formula; case; method; remark; energy relative to the polar Pca21 phase [meV per formula unit]
tetragonal (P42/nmc) Hf0.5Zr0.5O2 with Y on 3.12% of the cation sites and F on 1.56% of the anion sites; stress-free, one quasi-random Zr16Hf15YO63F cell; r²SCAN; the same calculation in r2SCAN+rVV10 missed its lab check; 54.9